vitreous TiO2, reaction Ti-O + H2S → Ti-SH + H-O of one molecule with one Ti-O bond, at one 1.88 Å bond picked for a low transition state, with the attacked Ti bonded to 6 O, and the leaving O to 3 Ti at angles of 94° and 131° to the bond, at the transition state / r2SCAN+rVV10 (remark: a learned potential made the glass; other bonds change too; the attacked bond doesn't fully break; a higher saddle may lie on the way) / net charge on the attacked Ti by Bader partitioning 2.24 e / AIM charge on the departing oxygen atom -1.21 e / AIM charge on the sulfur atom from the reactant molecule -0.30 e / transferred-H Bader charge 0.43 e